DFT results

crystal, space group, functional, remark, formation energy [eV per atom]
NiCo3Al4, #123, RPA@r2SCAN, -, -0.52
CoCu3Al4, #123, GGA-PBEsol, -, -0.30
B3AlP3As, #25, SCAN+rVV10, -, -0.29
V2Ir3Ag, P4/mmm, r²SCAN, -, -0.30
Cd3Al2P4, #15, PBEsol+D3(BJ), doubtful: it includes the strain energy of another functional's geometry, -0.11
YMnNi4, #216, rMS-RPBEl, -, -0.31
Pt2Si3, #164, r²SCAN, -, -0.31
KB2AsO6, R-3, HSE, -, -2.03